Task: estimate the optB88-vdW//rev-vdW-DF2 result for Al(CH3)3 adsorbed on Al-terminated θ-CuAl2(001) precovered with 2.2 acac per nm² (1.83 nm² cell, acac: acetylacetonate) (remark: the same calculation in rev-vdW-DF2 missed its lab check on clean surfaces; the layer has a lower arrangement that the search missed).
Answer: energy of adsorption (negative = exothermic) -0.63 eV

Task: estimate the PBE0-D3(BJ)//ωB97X-D3(BJ) result for gaseous Hf(NMe2)4 (name: tetrakis(dimethylamido)hafnium (TDMAH)) (remark: not checked against measurements; the ion is at best metastable).
Answer: adiabatic electron affinity Eea -0.66 eV and negative-ion vertical detachment energy 0.46 eV

Q: What does LAK on r2SCAN geometries give for an O atom (bonded to 3 Ga at 1.87 to 1.93 Å) (the lower in coupling of 2 such) in Ga2O3 (amorphous) (defect-free quenched configuration #1) (remark: such values missed their lab check; a learned potential made the glass)?
A: The electric quadrupole coupling constant C_Q of the O-17 nucleus is 5.39 MHz.

Task: estimate the PBEsol result for Ta substituting for Ti at the (011) twin boundary in C54 TiSi2 (0.88 solute atoms per nm², with a the shortest axis and c the longest) (remark: not checked against measurements; the solute's site lies off the boundary plane).
Answer: E_seg at the most stable site vs. the same site type in bulk TiSi2 (negative if bound) 0.07 eV

Task: estimate the r2SCAN result for a Zn atom (bonded to 3 O; 3.99 Å from the defect) at interstitial H (charge +1; as a hydroxyl; nearest metals Zn at 2.4 Å, Ga at 2.5 Å, In at 2.7 Å, Zn at 2.8 Å and Ga at 3.1 Å) in amorphous mixed oxide of indium, gallium and zinc in the atomic proportions 2:1:1 (remark: not checked against measurements; a learned potential made the glass; without the cell's charged background, about 0.2 eV higher per unit of positive charge; with the core hole its sign may differ).
Answer: ΔEB(Zn 1s, initial state) with respect to the pristine-film Zn average 0.46 eV and initial-state zinc 1s core-electron binding energy minus that of the same atom without the defect 0.01 eV

Task: estimate the vdW-DF2 result for acetic acid adsorbed on bare RuO2(110) (coverage 0.85 per nm², reacted: split into C2H3O2 (on Ru) and H (on O), 1 O-H bond opened) (remark: the same calculation in r2SCAN+rVV10 missed its lab check; other products may be lower).
Answer: adsorption energy of the reacted state relative to the gas-phase molecule (negative if exothermic) -2.32 eV

Task: estimate the LDA result for zinc- and titanium-codoped wurtzite AlN, with 8.33% and 8.33% of cation sites occupied, respectively (film orientation (0001), 0% biaxial strain, Al40Zn4Ti4N48 simulation cell, one quasi-random structure) (remark: the same calculation in r2SCAN+rVV10 missed its lab check).
Answer: kt2 (electromechanical coupling) 9.8 %

Q: What does transition-state theory on HSE06-D3(BJ)//r2SCAN+rVV10 give for the etch step (*N)2(*NH)Si(OCH3) + HF(g) → (*N)2(*NH)SiF + CH3OH(g) (HF replacing OCH3) on (0001) face of beta-Si3N4 carrying 6.0 NH2 and 6.0 NH groups per square nanometer (computational cell spanning 1.50 nm² in the surface plane) (remark: r2SCAN+rVV10 missed its lab check on barriers)?
A: The decadic logarithm of the barrier-crossing frequency per vacant site in s⁻¹ from the gas at 1 Torr and 25 °C is -21.4, the decadic logarithm of the barrier-crossing frequency per vacant site in s⁻¹ from the gas at 1 Torr and 250 °C is -11.2, the decadic logarithm of the barrier-crossing frequency per vacant site in s⁻¹ from the gas at 1 Torr and 600 °C is -5.7, the log10 of the rate constant in s⁻¹ for reaction from the adsorbed state at 25 °C is -21.3, the log10 of the rate constant in s⁻¹ for reaction from the adsorbed state at 250 °C is -6.8 and the log10 of the rate constant in s⁻¹ for reaction from the adsorbed state at 600 °C is 0.9.

Task: estimate the CCSD(T)//PBE0-D3(BJ) result for the gas-phase reaction W(O)HF3 → WOF2 + HF (remark: not checked against measurements).
Answer: Δ‡H at 298 K (one step) 216.3 kJ/mol

Task: estimate the PW6B95-D3(BJ)//ωB97X-D3(BJ) result for the ligand redistribution MoOCl4(g) + SiH2Cl2(g) → MoH(O)Cl3(g) + SiHCl3(g) (remark: not checked against measurements).
Answer: ΔH‡(298 K) relative to separated reactants on the singlet surface 59.1 kJ/mol

Q: What does r2SCAN give for an In atom (bonded to 5 O; 2.89 Å from the defect) at an O vacancy holding two H (charge +2; as one H on metal and a hydroxyl; the missing O was bonded to 2 Ga and 1 Zn; nearest metals Ga at 1.9 Å, Ga at 1.9 Å, Zn at 2.6 Å, In at 3.6 Å and Ga at 3.8 Å) in underdense amorphous InGaZnO4 of density 5.24 g/cm³ (remark: not checked against measurements; a learned potential made the glass; without the cell's charged background, about 0.2 eV higher per unit of positive charge; with the core hole its sign may differ)?
A: The ΔEB(In 1s, initial state) with respect to the pristine-film In average is 0.37 eV and the initial-state indium 1s core-electron binding energy minus that of the same atom without the defect is 0.48 eV.

Task: estimate the HSE06 result for boron- and gadolinium-codoped wurtzite AlN, with 4.17% and 4.17% of cation sites occupied, respectively (σ = 0, single SQS configuration, Al44B2Gd2N48).
Answer: κ⊥ (static, perpendicular to c, fixed strain) 8.45 and static dielectric constant along c at fixed strain 9.75

Task: estimate the HSE06 result for near-interface V_O, a-Al2O3 on bixbyite In2O3(001) (1.9 Å into the amorphous Al2O3 from interface 2, at a site bonded to 3 Al, Fermi level at the VBM of bixbyite In2O3, against O2 molecules) (remark: one site in one model; a lower structure may be missing; not checked against measurements).
Answer: formation energy, charge state +2 -3.02 eV

Q: What does RPBE give for a single Ru adatom on two layers of pseudomorphic Cu on Ru(0001) (remark: the same calculation in r2SCAN+rVV10 missed its lab check on metal adatoms; the adatom is metastable, as it's lower once it enters or rearranges the surface; the added element's arrangement is assumed)?
A: The adsorption energy referenced to the isolated gas-phase atom (negative if bound) is -2.836 eV.

Task: estimate the ωB97X-D3(BJ) (ωB97X-V for some structures) result for the reactant complex of the gas-phase reaction Ru(cymene) + Si(NH2)4 → RuH(NHSi(NH2)3)(cymene) (triplet; second reactant: a molecular model of an amino group; surface modeled: silicon nitride; cymene: p-cymene).
Answer: entropy with respect to the infinitely separated reactants (298 K, 1 bar) -171.4 J/(mol K)

Task: estimate the RPBE on rescaled rev-vdW-DF2 geometries result for Al in place of one Mo atom 1.7 Å below the Si-terminated hexagonal MoSi2(10-11) surface (Al relaxes off the site) (remark: the same calculation in rev-vdW-DF2 missed its lab check on pure metals).
Answer: substitution energy of Al for Mo relative to bulk Al and bulk Mo 1.72 eV and energy change on moving the impurity to this site from an equivalent site 4.6 Å below the surface -1.15 eV

Q: What does PBEsol give for the band of the O-H stretch of hydrogen-bonded OH bonded to two Sr and Ti (4 modes per cell) on hydroxylated tetragonal SrTiO3(001), SrO-ended, with 3.3 OH that bridge two Sr and 3.3 lattice OH per nm² (cell covering 1.2 square nanometres) (remark: the real surface's full reconstruction is left out)?
A: The ⟨d⟩ of the stretching bonds is 1.040 Å.

Q: What does rev-vdW-DF2 give for the reaction Rh(acac)(cod)* → Rh(acac)* + cod* on Rh(211) (acac: acetylacetonate, cod: 1,5-cyclooctadiene) (remark: this method missed its lab check; only an estimate, as no saddle converged)?
A: The ETS − EIS, with the adsorbed reactant as initial state is 1.26 eV and the saddle-point energy with respect to the gaseous reactant is -1.68 eV.

Task: estimate the HSE06 at r2SCAN's lattice result for Si on Hf's site next to interstitial N in monoclinic HfO2 (space group P21/c) (charge +2, C1 symmetry, local vibrational mode: the highest of 4) (remark: its lab check passed, but had no case like this).
Answer: harmonic wavenumber 1378 1/cm

Task: estimate the RPBE//rev-vdW-DF2 result for the O-transfer step from adsorbed HCOO to the W(110) surface, HCOO* → HCO* + O* (remark: not checked against measurements).
Answer: energy change of the surface reaction, each species adsorbed on its own -1.67 eV

Task: estimate the HSE06 result for wurtzite Al0.75Sc0.25N with 18.8% Zn on the cation sublattice compensated by V_N on 6.25% of N sites (zero external stress, random alloy modelled by one Al27Sc12Zn9N45 SQS, no domain walls) (remark: not checked against measurements).
Answer: piezoelectric coefficient e33 2.09 C/m², piezoelectric coefficient e31 -0.50 C/m², piezoelectric coefficient e15 -0.20 C/m² and effective piezoelectric stress coefficient e31,f of a clamped film -1.71 C/m²

Q: What does transition-state theory on r2SCAN-D4//PBE0-D3(BJ) give for the gas-phase reaction B(OiPr)3 → BH(OiPr)2 + Me2CO (remark: not checked against measurements)?
A: The log10 k∞ (s⁻¹) at 200 °C is -15.0, the log10 k∞ (s⁻¹) at 300 °C is -9.9 and the log10 k∞ (s⁻¹) at 400 °C is -6.3.

Task: estimate the DD-r2SCAN result for Fe_Al in sapphire (Al2O3) (lowest formation energy configuration for each q) (remark: not checked against measurements).
Answer: (+/0) level relative to the valence band maximum 1.29 eV, shift per unit pressure of the (+1/0) defect level measured from the valence band edge, ET − EV 24 meV/GPa and pressure coefficient of the depth of the (+1/0) charge transition level below the conduction band edge 26 meV/GPa

Task: estimate the PW6B95-D3(BJ)//ωB97X-D3(BJ) result for the pre-reactive complex for gas-phase ligand exchange between BBr3 and AlCl3 to form BBr2Cl and AlBrCl2 (singlet state) (remark: not checked against measurements).
Answer: 298 K enthalpy referenced to the isolated reactants -34.8 kJ/mol